We ran r2SCAN+rVV10 on TiO2 (rutile) ((001)-oriented film, 25% of the strain needed to match SnO2, I212121 symmetry) (remark: not checked against measurements; its symmetry isn't settled) and found that its normalised weight w_O at the valence band edge is 0.96 and its Ti contribution to the conduction band minimum is 0.96. When TiO2 (rutile) ((111) film, 25% of the mismatch with IrO2 accommodated elastically, space group C2/m) is calculated with r2SCAN+rVV10 (remark: not checked against measurements; its symmetry isn't settled), the normalised weight w_O at the valence band edge is 0.97 and the Ti contribution to the conduction band minimum is 0.97. When rutile-structured TiO2 with Al-for-Ti and F-for-O substitutions (1 and 1, respectively, per 8-f.u. supercell) ((101) epilayer commensurately strained on RuO2, most stable atomic arrangement identified, sp. gr. P1) is calculated with r2SCAN+rVV10 (remark: not checked against measurements; for one orientation of the dopants), the normalised weight w_O at the valence band edge is 0.97, the Ti contribution to the conduction band minimum is 0.94 and the O contribution to the conduction band minimum is 0.06. We ran r2SCAN+rVV10 on rutile-structured TiO2 with 2 aluminum substituted for titanium and 1 missing oxygen atom per 16 formula units (film orientation: (001), biaxial strain: +2%, space group: Cm, configuration: lowest in energy found) (remark: not checked against measurements; the rutile cell can't hold a distortion that may lower it) and found that its normalised weight w_O at the valence band edge is 0.97, its Ti contribution to the conduction band minimum is 0.94 and its O contribution to the conduction band minimum is 0.06. We ran r2SCAN+rVV10 on rutile TiO2 with 3 Ti replaced by Ce in a supercell of 8 formula units (single stress-free SQS cell, C2) (remark: not checked against measurements) and found that its normalised weight w_O at the valence band edge is 0.97 and its Ce contribution to the conduction band minimum is 0.99. When rutile TiO2 with 1 Ti replaced by Si in a supercell of 8 formula units (epitaxial (110) film, +2% in-plane biaxial strain, C2 symmetry) is calculated with r2SCAN+rVV10 (remark: not checked against measurements; for one orientation of the dopants), the normalised weight w_O at the valence band edge is 0.98, the Ti contribution to the conduction band minimum is 0.93 and the O contribution to the conduction band minimum is 0.06. We ran r2SCAN+rVV10 on B1 MgO with 5 substitutional Be on the Mg sublattice per 16-formula-unit supercell (single stress-free SQS cell, P1) (remark: not checked against measurements) and found that its normalised weight w_O at the valence band edge is 0.96, its O contribution to the conduction band minimum is 0.52, its Mg contribution to the conduction band minimum is 0.33 and its Be contribution to the conduction band minimum is 0.16. We ran r2SCAN+rVV10 on CaTiO3 in its perovskite form ((111)-oriented film under -2% biaxial strain, space group P21/c) (remark: not checked against measurements) and found that its normalised weight w_O at the valence band edge is 0.96 and its Ti contribution to the conduction band minimum is 0.94.